Simulation summary

PBEsol gives the (110) facet of tetragonal lanthanum dicarbide (I4/mmm) (film 11.0 angstroms in thickness) a mean distance to the nearest neighbour of 1.737 Å, a distance between the film's outermost nuclei of 8.336 Å and a shortest distance between two atoms of 1.289 Å.

PBEsol gives the (110) facet of HfTi₂N₃ (I4/mmm) (film 8.7 angstroms in thickness) a mean distance to the nearest neighbour of 2.056 Å, a distance between the film's outermost nuclei of 6.650 Å and a shortest distance between two atoms of 1.988 Å.

PBE predicts that the (100) facet of RuPdNiSi₆ (I4mm) (film 3.9 angstroms in thickness) has a mean distance to the nearest neighbour of 2.361 Å, a distance between the film's outermost nuclei of 3.248 Å and a shortest distance between two atoms of 2.254 Å.

rev-vdW-DF2 predicts that a freestanding sheet of α-germanium selenide (Pnma) (2L) has a mean distance to the nearest neighbour of 2.558 Å, a height between the outermost atoms of 8.145 Å and a mean spacing of the layers of 5.552 Å.

LDA gives the (100) surface of HfO2 (P42/nmc) (19.5 Å film) a mean distance to the nearest neighbour of 2.029 Å, a distance between the film's outermost nuclei of 18.07 Å and a shortest distance between two atoms of 1.990 Å.

PBE gives the (010) facet of W₂MoGe₃Si₃ (Cm) (film 9.3 angstroms in thickness) a mean distance to the nearest neighbour of 2.568 Å, a distance between the film's outermost nuclei of 7.603 Å and a shortest distance between two atoms of 2.503 Å.

PBE gives the (100) surface of PbSi4Ge5 (I-4m2) (6.1 Å film) (remark: doubtful: the cells may differ in a second way, such as a distortion that only some of them made, so their differences needn't come from the stated change) a mean distance to the nearest neighbour of 2.481 Å, a distance between the film's outermost nuclei of 5.139 Å and a shortest distance between two atoms of 2.407 Å.

PBEsol gives the (11-20) surface of Cd2MgS3 (P3m1) (6.1 Å film) a mean distance to the nearest neighbour of 2.434 Å, a distance between the film's outermost nuclei of 4.431 Å and a shortest distance between two atoms of 2.374 Å.

PBEsol predicts that the (0001) facet of hcp sodium (film 15.5 angstroms in thickness) (remark: doubtful) has a mean distance to the nearest neighbour of 3.657 Å and a shortest distance between two atoms of 3.657 Å.

PBE gives a (0001) film of Nb2Mn (about 11 Å thick ({111} on the underlying cubic axes), with Ta for the outermost Nb) a mean distance to the nearest neighbour of 2.637 Å, a height between the outermost atoms of 10.02 Å and a distance from a replaced site to the nearest atom of the rest of the film of 2.679 Å.

PBE gives the (11-20) surface of PbSnSSe (R3m) (8.5 Å film) a mean distance to the nearest neighbour of 2.720 Å, a distance between the film's outermost nuclei of 6.632 Å and a shortest distance between two atoms of 2.640 Å.

PBEsol predicts that the (112̄0) facet of Sn₂GeSeTe₂ (P3m1) (film 8.5 angstroms in thickness) has a mean distance to the nearest neighbour of 2.772 Å, a distance between the film's outermost nuclei of 6.734 Å and a shortest distance between two atoms of 2.571 Å.

PBE+D3(BJ) predicts that a freestanding sheet of BiSbSe₂Te (R3m) (2L) has a mean distance to the nearest neighbour of 2.903 Å, a height between the outermost atoms of 16.87 Å and a mean spacing of the layers of 9.646 Å.

r²SCAN predicts that the (100) surface of In3GaTe4 (I-42m) (8.3 Å film) has a mean distance to the nearest neighbour of 2.849 Å, a distance between the film's outermost nuclei of 7.254 Å and a shortest distance between two atoms of 2.620 Å.

PBEsol predicts that the (101̄0) facet of HfZr₂CN₂ (P3̄m1) (film 8.4 angstroms in thickness) has a mean distance to the nearest neighbour of 2.137 Å, a distance between the film's outermost nuclei of 7.109 Å and a shortest distance between two atoms of 2.016 Å.

PBE gives the (001) facet of rock-salt gallium nitride (Fm3̄m) (film 12.8 angstroms in thickness) a mean distance to the nearest neighbour of 2.118 Å, a distance between the film's outermost nuclei of 10.69 Å and a shortest distance between two atoms of 2.089 Å.

PBEsol gives the (11-20) surface of CoFe (P-6m2) (4.8 Å film) a mean distance to the nearest neighbour of 2.295 Å, a distance between the film's outermost nuclei of 4.020 Å and a shortest distance between two atoms of 2.280 Å.

r²SCAN gives the (010) facet of ordered Cd₀.₄Hg₀.₆Se₀.₄Te₀.₆ (Cm) (film 9.2 angstroms in thickness) a mean distance to the nearest neighbour of 2.672 Å, a distance between the film's outermost nuclei of 7.544 Å and a shortest distance between two atoms of 2.598 Å.

PBEsol predicts that the (112̄0) facet of ordered In₀.₄Ga₀.₂Al₀.₄As (R3m) (film 8.3 angstroms in thickness) has a mean distance to the nearest neighbour of 2.479 Å, a distance between the film's outermost nuclei of 7.093 Å and a shortest distance between two atoms of 2.427 Å.

PBE predicts that the (100) facet of C54-titanium disilicide (film 4.8 angstroms in thickness) has a mean distance to the nearest neighbour of 2.455 Å, a distance between the film's outermost nuclei of 3.466 Å and a shortest distance between two atoms of 2.430 Å.

PBEsol predicts that the (110) facet of Li₂AgCd (F4̄3m) (film 6.9 angstroms in thickness) has a mean distance to the nearest neighbour of 2.696 Å, a distance between the film's outermost nuclei of 4.584 Å and a shortest distance between two atoms of 2.645 Å.

PBE predicts that the (112̄0) facet of Ga₂AlPAs₂ (P3m1) (film 10.0 angstroms in thickness) has a mean distance to the nearest neighbour of 2.414 Å, a distance between the film's outermost nuclei of 8.594 Å and a shortest distance between two atoms of 2.335 Å.

r²SCAN gives the (001) surface of γ-TiCu (P4/nmm) (5.8 Å film) a mean distance to the nearest neighbour of 2.567 Å, a distance between the film's outermost nuclei of 4.054 Å and a shortest distance between two atoms of 2.531 Å.

PBEsol gives a (101̄0)-oriented film of TiCrSb₂ (ca. 14 Å thick, outermost antimony exchanged for arsenic) a mean distance to the nearest neighbour of 2.644 Å, a height between the outermost atoms of 12.10 Å and a distance from a replaced site to the nearest atom of the rest of the film of 2.533 Å.

r²SCAN predicts that the (112̄0) facet of SrZn₂N₂ (P3̄m1) (film 7.1 angstroms in thickness) has a mean distance to the nearest neighbour of 2.136 Å, a distance between the film's outermost nuclei of 5.630 Å and a shortest distance between two atoms of 2.005 Å.

PBEsol gives the (001) facet of HfTiSi (Cmcm) (film 4.3 angstroms in thickness) a mean distance to the nearest neighbour of 2.656 Å, a distance between the film's outermost nuclei of 2.368 Å and a shortest distance between two atoms of 2.632 Å.

rVV10 gives a freestanding sheet of AgBP₂S₆ (C2) (3L) a mean distance to the nearest neighbour of 2.058 Å, a height between the outermost atoms of 16.42 Å and a mean spacing of the layers of 6.388 Å.

PBEsol gives the (101̄0) facet of AuCuSn₂ (P3̄m1) (film 3.7 angstroms in thickness) a mean distance to the nearest neighbour of 2.611 Å, a distance between the film's outermost nuclei of 1.883 Å and a shortest distance between two atoms of 2.609 Å.

PBEsol gives the (100) surface of WGeSi (C2/m) (8.0 Å film) a mean distance to the nearest neighbour of 2.589 Å, a distance between the film's outermost nuclei of 6.881 Å and a shortest distance between two atoms of 2.527 Å.

LDA predicts that the (112̄0) facet of N-phase sodium niobate (film 10.8 angstroms in thickness) has a mean distance to the nearest neighbour of 1.954 Å, a distance between the film's outermost nuclei of 10.09 Å and a shortest distance between two atoms of 1.779 Å.

PBE+D3(BJ) gives a freestanding sheet of TiSSe (P6₃mc) (2L) a mean distance to the nearest neighbour of 2.470 Å, a height between the outermost atoms of 9.239 Å and a mean spacing of the layers of 6.115 Å.

PBE gives the (010) facet of WTa₃O₈ (Cmmm) (film 7.1 angstroms in thickness) a mean distance to the nearest neighbour of 1.965 Å, a distance between the film's outermost nuclei of 6.981 Å and a shortest distance between two atoms of 1.885 Å.